Within DFT (PBEsol), NiCo3Si4 (P4/mmm) is found to have a length of lattice vector a of 3.906 Å and a cell parameter along the c axis of 5.575 Å.
A neutral Mg vacancy in Mg3Y3Rh2Zn (P31m) (27-atom cell) was studied in DFT (PBEsol), where its mean density of states in a window of roughly ±0.4 eV centred on EF equals 0.672 states/eV per atom.
V_K⁰ (13-fold site) in Na2K2SSe (P4mm) (24-atom simulation cell) was studied in DFT (r2SCAN), where its total spin moment ms of the cell equals 1 μ_B and its largest on-site spin moment equals 0.159 μ_B.
Within DFT (PBEsol), a CdCs2GeTe4(100) slab (I-42m) (film thickness 9.0 Å) is found to have a computed E_gap of 1.20 eV.
SnCoRhTi (F-43m) was studied in rVV10 (remark: not the ground state), where its mean density of states in a window of roughly ±0.2 eV centred on EF equals 0.638 states/eV per atom, its average band velocity magnitude at EF equals 1.744 10⁵ m/s, its DOS spin polarization near EF equals -11.05 % and its largest on-site spin moment equals 1.301 μ_B.
The (100) surface of IrGe (Pnma) (13.9 Å film) was studied in DFT (r2SCAN), where its mean density of states in a window of roughly ±0.2 eV centred on EF equals 0.507 states/eV per atom.
Within BEEF-vdW, CuAg8 (P-31m) is found to have a mean density of states in a window of roughly ±0.2 eV centred on EF of 0.241 states/eV per atom.
Within hybrid DFT (HSE06), an AlHg2AgSe4(100) slab (I-42m) (film thickness 12.0 Å) is found to have a computed E_gap of 1.80 eV.
Within r2SCAN+rVV10, Se_Si (11-fold site) in Al2Fe3Si3 (P-1) (1/12 substitution) is found to have a substitutional energy of 2.27 eV.
Within WC, ScO2 (C2/m) is found to have a computed largest Eg near the Fermi energy of 3.354 eV and a computed E_LUMO − E_HOMO of 3.354 eV.
V_Si⁰ (site 2 of 7) in Ge3Si13 (P1) (supercell of 32 atoms, under silicon-rich conditions) was studied in DFT (PBEsol), where its formation energy equals 3.07 eV.
Within hybrid DFT (HSE06), Ga5BN6 (P-62m) is found to have a computed E_gap of 3.09 eV.
Within hybrid DFT (HSE06), Pt_Ti⁰ (15-fold site) in Pt3Ti5 (P6_3/mcm) (supercell of 32 atoms, under titanium-rich conditions) (remark: doubtful: it includes the strain energy of another functional's geometry) is found to have a formation energy of 2.50 eV.
Within hybrid DFT (HSE06), a CoIrCaSi2(100) slab (I-4m2) (film thickness 4.0 Å) (remark: doubtful) is found to have an E_vac − EF of 4.03 eV.
Al2Ag2PtPdY6Mg6 (P-6) was studied in SevenNet-0 (machine-learned potential), where its elastic tensor component C44 equals 18.58 GPa, its maximum zone-centre vibrational frequency of the computational cell equals 225.3 cm⁻¹, its excess enthalpy over a mechanical mixture of P-6 Mg3Y3PtAgAl and P-6 Mg3Y3PdAgAl equals 0.642 meV atom⁻¹, its Hill-averaged Poisson ratio equals 0.377, its vL (polycrystal) equals 3.748 km/s and its polycrystalline transverse sound velocity equals 1.668 km/s.
Within DFT (r2SCAN), Sn_Pd in B2 PdMn (Pm-3m) (1/16 substitution) (remark: not the ground state; doubtful) is found to have a substitutional energy of 1.11 eV.
The (110) surface of Cu2HgGeS2Te2 (Fmm2) (14.5 Å film) was studied in DFT (PBEsol) (remark: doubtful: the cells may differ in a second way, such as a distortion that only some of them made, so their differences needn't come from the stated change), where its electron affinity (EA) equals 4.96 eV.
Within vdW-DF-C09, YScIr (Pnma) (remark: doubtful: it includes the strain energy of another functional's geometry) is found to have a formation energy of -0.79 eV/atom.
Within mBEEF, GaHf2N (R-3m) is found to have a mean density of states in a window of roughly ±0.2 eV centred on EF of 0.345 states/eV per atom and an average band velocity magnitude at EF of 5.457 10⁵ m/s.
Within DFT (PBEsol), MnFeAl4 (P4/mmm) is found to have a total magnetic moment per atom of 0.16 μB/atom.
Within AM05, a Mo3Ta2(0001) slab (R-3m) (film thickness 9.3 Å) is found to have an E_vac − EF of 3.36 eV.
a Nb2SC MAX phase(11-20) slab (film thickness 6.5 Å) was studied in DFT (r2SCAN), where its average nearest-neighbor distance ⟨dNN⟩ equals 2.235 Å, its extent of the slab's atomic coordinates along the surface normal equals 5.566 Å and its minimum atomic pair distance r_min equals 2.107 Å.
Within hybrid DFT (HSE06), a Co2Ge3O8(100) slab (C2/m) (film thickness 14.3 Å) is found to have a largest on-site spin moment of 2.663 μ_B.
Within vdW-DF2, CuIr2Sc3 (Cmmm) is found to have a mean density of states in a window of roughly ±0.4 eV centred on EF of 0.552 states/eV per atom.